Calculated properties

| Crystal | Functional | Remark | Formation energy per atom of monolayer 1 relative to the unstrained bulk metal (negative = wetting) [eV] | Incremental formation energy per atom of layer 2 vs. unstrained bulk metal [eV] | Incremental formation energy per atom of layer 3 vs. unstrained bulk metal [eV] | Change in surface free energy from the first ML at 0 K, with the metal chemical potential set to the bulk metal [J/m2] | First-layer binding energy per atom with respect to isolated gas-phase atoms (positive if bound) [eV] | Overlayer-to-subsurface energy difference per atom, E_sub − E_surf, for the first ML capped by one substrate layer [eV] |
|---|---|---|---|---|---|---|---|---|
| pseudomorphic Cu overlayer on Al(100) | PBEsol | the same calculation in r2SCAN+rVV10 missed its lab check on wetting | 0.09 | 0.15 | 0.04 | 0.18 | 3.99 | -0.38 |
| pseudomorphic Re overlayer on V(100) | r2SCAN+rVV10 | this method missed its lab check on wetting; the slab's magnetism may be an artefact | 0.14 | 0.00 | 0.17 | 0.26 | 7.82 | -0.97 |